First-principles data

Ir substituting for Si in CdI2-type SiS2 (on 1 of 9 sublattice sites) was studied in DFT-PBEsol, where its calculated widest gap near the Fermi level equals 1.477 eV and its calculated gap between filled and empty levels equals 0.000 eV.